Computed values

Compound, Case, Theory, Remark, Result
a-SiO2 carrying 1.4 free OH nm⁻², "ligand transfer O* + COCl2 → O-COCl* + Cl*, which hands Cl to a top Si atom (originally bonded to 4 O), A = 1.45 nm² per surface cell", transition-state theory on rev-vdW-DF2//r2SCAN+rVV10, "not checked against measurements; one patch of a glass that a learned potential made; the site is in a strained three-membered ring; the surface is metastable, as it has a lower form", log10 of the reaction rate per free site (s⁻¹) from the gas at 1 Torr and 150 °C -13.0; log10 of the reaction rate per free site (s⁻¹) from the gas at 1 Torr and 250 °C -10.4; log10 of the reaction rate per free site (s⁻¹) from the gas at 1 Torr and 350 °C -8.6; log10 of the rate constant (s⁻¹) from the adsorbed state at 150 °C -6.1; log10 of the rate constant (s⁻¹) from the adsorbed state at 250 °C -2.6; log10 of the rate constant (s⁻¹) from the adsorbed state at 350 °C -0.3
Si(111) with hydrogen termination, "reaction SnCl2(g) + H* → SnHCl2* (insertion in a surface bond) at a surface Si atom, lateral cell size 1.15 nm²", transition-state theory on RPBE//r2SCAN+rVV10, not checked against measurements, log10 of the reaction rate per free site (s⁻¹) from the gas phase at 1 Torr and 400 °C -11.9; log10 of the reaction rate per free site (s⁻¹) from the gas phase at 1 Torr and 600 °C -8.8; log10 of the reaction rate per free site (s⁻¹) from the gas phase at 1 Torr and 800 °C -6.8; log10 of the reaction rate per free site (s⁻¹) from the gas phase at 1 Torr and 1000 °C -5.4
"amorphous Si2N2O with 1.7 NH2, 3.4 OH and 3.4 NH per nm²", "etch step (*N)(*O)2Si(OH) + H2O(g) → (*N)(*O)Si(OH)2 + *OH (H2O breaking the Si-O back bond, with a neighbouring group of the surface as the proton's relay), at the Si that starts bonded to O at 1.62, O at 1.63, O at 1.63 and N at 1.71 Å, whose 1.63 Å bond breaks, 1.18 nm² cell", transition-state theory on r2SCAN+rVV10, "this method missed its lab check on barriers; a lower path may exist; its edge-sharing tetrahedra may be unusually reactive; one patch of a glass that a learned potential made; one site of one small amorphous model; the surface is metastable, as it has a lower form", log10 of the reaction rate per free site in s⁻¹ from the gas phase at 1 Torr and 250 °C -15.3; log10 of the reaction rate per free site in s⁻¹ from the gas phase at 1 Torr and 600 °C -8.4; log10 of the rate constant in s⁻¹ for reaction from the adsorbed state at 25 °C -31.8; log10 of the rate constant in s⁻¹ for reaction from the adsorbed state at 250 °C -12.6; log10 of the rate constant in s⁻¹ for reaction from the adsorbed state at 600 °C -2.4
"β-Si3N4(0001) (NH2: 6.0/nm², NH: 6.0/nm²)", "reaction N-SiH2(NHtBu)* + H → N-SiH(NHtBu)* + H2 (hydrogen abstraction by a radical; following N-H* + SiH2(NHtBu)2 → N-SiH2(NHtBu)* + tBuNH2; the grafted Si is bonded to one NH of the surface), lateral cell size 1.50 nm²", transition-state theory on HSE06-D3(BJ)//r2SCAN+rVV10, not checked against measurements, log10 of the reaction rate per free site (s⁻¹) from the gas phase at 1 Torr and 100 °C 5.6; log10 of the reaction rate per free site (s⁻¹) from the gas phase at 1 Torr and 200 °C 5.6; log10 of the reaction rate per free site (s⁻¹) from the gas phase at 1 Torr and 300 °C 5.6; log10 of the reaction rate per free site (s⁻¹) from the gas phase at 1 Torr and 400 °C 5.6
clean Ge(111)-2×2 adatom surface, "reaction SiHCl3(g) → SiCl3* + H* (dissociative adsorption; SiCl3 goes to the Ge rest atom and H to the Ge adatom) at an adatom and the nearest rest atom (bare Ge and bare Ge), lateral cell area of 1.66 nm²", transition-state theory on HSE06-D3(BJ)//r2SCAN+rVV10, r2SCAN+rVV10 missed its lab check on barriers, log10 of the reaction rate per free site in s⁻¹ from the gas at 1 Torr and 300 °C 1.1; log10 of the reaction rate per free site in s⁻¹ from the gas at 1 Torr and 400 °C 1.1; log10 of the reaction rate per free site in s⁻¹ from the gas at 1 Torr and 500 °C 1.1; log10 of the rate constant in s⁻¹ from the adsorbed state at 300 °C 7.1; log10 of the rate constant in s⁻¹ from the adsorbed state at 400 °C 7.8; log10 of the rate constant in s⁻¹ from the adsorbed state at 500 °C 8.3
clean InP(110) surface, "etch step *PH + HCl(g) → Cl (on 1 In) + *PH-H (HCl splitting its H-Cl bond; once the site has reacted with 1 HCl), 1.47 nm² slab model", transition-state theory on r2SCAN+rVV10, not checked against measurements; a barrierless path may exist, log10 of the reaction rate per free site in s⁻¹ from the gas phase at 1 Torr and 250 °C 3.8; log10 of the reaction rate per free site in s⁻¹ from the gas phase at 1 Torr and 600 °C 3.6; log10 of the rate constant in s⁻¹ for reaction from the adsorbed state at 25 °C -0.7; log10 of the rate constant in s⁻¹ for reaction from the adsorbed state at 250 °C 5.3; log10 of the rate constant in s⁻¹ for reaction from the adsorbed state at 600 °C 8.5
"hydroxylated α-Al2O3(0001), with 15.3 bridging OH per nm²", "reaction O-H* + BF3 → O-BF2* + HF (first ligand exchange), 1.37 nm² cell", transition-state theory on RPBE//r2SCAN+rVV10, r2SCAN+rVV10 missed its lab check on barriers; a higher saddle may lie on the way, log10 of the reaction rate per free site (s⁻¹) from the gas phase at 1 Torr and 300 °C -3.9; log10 of the reaction rate per free site (s⁻¹) from the gas phase at 1 Torr and 400 °C -3.2; log10 of the rate constant (s⁻¹) for reaction from the adsorbed state at 100 °C -1.5; log10 of the rate constant (s⁻¹) for reaction from the adsorbed state at 200 °C 1.6; log10 of the rate constant (s⁻¹) for reaction from the adsorbed state at 300 °C 3.6; log10 of the rate constant (s⁻¹) for reaction from the adsorbed state at 400 °C 5.0
"hydroxylated rutile SnO2(110), with 4.7 terminal OH and 4.7 bridging OH per nm²", "reaction O-SnMe3* + H2O → O-SnMe2(OH)* + CH4 (co-reactant's ligand exchange; following O-H* + SnMe4 → O-SnMe3* + CH4; the grafted Sn is bonded to one O of the surface), 1.29 nm² cell", transition-state theory on rev-vdW-DF2//r2SCAN+rVV10, r2SCAN+rVV10 missed its lab check on barriers; other bonds change too; sensitive to the slab's thickness, log10 of the reaction rate per free site in s⁻¹ from the gas at 1 Torr and 100 °C -8.7; log10 of the reaction rate per free site in s⁻¹ from the gas at 1 Torr and 200 °C -6.6; log10 of the reaction rate per free site in s⁻¹ from the gas at 1 Torr and 300 °C -5.2; log10 of the reaction rate per free site in s⁻¹ from the gas at 1 Torr and 400 °C -4.3; log10 of the rate constant in s⁻¹ from the adsorbed state at 100 °C -6.3; log10 of the rate constant in s⁻¹ from the adsorbed state at 200 °C -2.5